Computed values

single interstitial Co atom in a-HfAl2O5, total cell charge +2, mean over cells of the lowest-energy site; DFT-r2SCAN (remark: a learned potential made the glass); QB(Co): 1.31 e; net spin magnetization: 3 Bohr magnetons
single interstitial Co atom in a-Al3O3N, +1 charge state, average over supercells; DFT-r2SCAN (remark: a learned potential made the glass); Bader charge of cobalt (Co) at the beginning of the diffusion hop: 0.66 e; total magnetic moment in the initial state of migration: 2 Bohr magnetons; nearest-neighbour distance of Co in the initial state of migration: 2.00 Å; host strain energy at the start of the migration path: 0.79 eV
bare Co(0001), surface Co atom (bonded to 9 Co, and to Br of the adsorbate; 0.1 Å above the adsorbate-free surface's top heavy atom; one of 6 alike) beside reacted Br2 (split into 2 × Br (on Co)), coverage 1.19 per nm²; r2SCAN on r2SCAN+rVV10 geometries (remark: other products may be lower); Bader atomic charge q(Co) in the electronic ground state: 0.09 e; q_Bader(Co) with the core hole (hole charge included): -0.03 e; ground-state μ_spin(Co): 1.83 Bohr magnetons; on-site spin magnetic moment μs of Co (XPS final state, with core hole): 0.52 Bohr magnetons
an extra Co atom in amorphous Ge2As3Se5, charge 0, mean over cells; DFT-r2SCAN (remark: a learned potential made the glass; the guest binds to a flaw of the glass in some cells); Bader charge of cobalt (Co) at the beginning of the diffusion hop: 0.41 e; total magnetic moment in the initial state of migration: 1 Bohr magnetons; nearest-neighbour distance of Co in the initial state of migration: 2.30 Å; host strain energy at the start of the migration path: 1.49 eV
IrSi in Pnma, orthorhombic, Co on the Si site (CoSi); DFT-r2SCAN; net Bader charge of cobalt: 0.47 e; atomic magnetic moment of cobalt: 2.11 Bohr magnetons; relaxation volume ΔV_rel: 0.4 Å^3; shortest Co-Ir interatomic distance: 2.51 Å; shortest Co-Si interatomic distance: 2.56 Å
Ru2Al3 in I4/mmm, Co migration by the vacancy mechanism, on Al's site, paired with a vacancy of Al; DFT-r2SCAN; q_Bader(Co) at the transition state: -0.30 e; magnetic moment of Co at the transition state: 1.97 Bohr magnetons; saddle-point relaxation volume: -7.9 Å^3; shortest Co-Ru interatomic distance at the saddle point: 2.48 Å; shortest Co-Al interatomic distance at the saddle point: 2.51 Å
Al3Ni2 in P-3m1, trigonal, Co on the Al site (CoAl), most stable of the symmetry-inequivalent sites; DFT-r2SCAN; net Bader charge of cobalt: 0.15 e; atomic magnetic moment of cobalt: 1.99 Bohr magnetons; relaxation volume ΔV_rel: -1.2 Å^3; shortest Co-Ni interatomic distance: 2.41 Å; shortest Co-Al interatomic distance: 2.85 Å
Mo3Al in Pm-3n, Co on Al's site; DFT-r2SCAN; net Bader charge of cobalt: -0.37 e; atomic magnetic moment of cobalt: 1.76 Bohr magnetons; relaxation volume ΔV_rel: -1.9 Å^3; shortest Co-Mo interatomic distance: 2.73 Å
single interstitial Co atom in a-ZrO2, total cell charge +1, mean over cells of the lowest-energy site; DFT-r2SCAN (remark: a learned potential made the glass); QB(Co): 0.88 e; net spin magnetization: 2 Bohr magnetons
adsorbate-free Ru (0001) facet, Co atom (bonded to 3 C and N, and to 2 Ru of the surface) of intact adsorbed Co(CO)3(NO), surface coverage 0.99 nm⁻²; r2SCAN on r2SCAN+rVV10 geometries (remark: partly dissociated, with a bond stretched by over 18%); Bader atomic charge q(Co) in the electronic ground state: 0.59 e; q_Bader(Co) with the core hole (hole charge included): 0.43 e; increase in the adsorbate's Bader electron population with the core hole (an overestimate of the charge transfer): 0.95